First-principles data

formula & space group & system & theory & vacancy formation energy of the most electronegative element [eV] & change in net magnetic moment per vacancy [μ_B] \\
\hline
N$_8$Y$_5$Zr$_3$ & R$\bar{3}$m & neutral N vacancy defect & r²SCAN & 4.22 & 0.00 \\
NNb$_3$ & Pnma & neutral N vacancy defect & r²SCAN & 4.34 & 0.00 \\